Calculated properties

Formula & Space group & Case & Method & Calculated widest gap near the Fermi level [eV] & Calculated gap between filled and empty levels [eV] \\
\hline
AgCuHgSiSe4 & I-4 & In substituting for Hg, 1 in 4 & DFT-HSE06 & 0.457 & 0.000 \\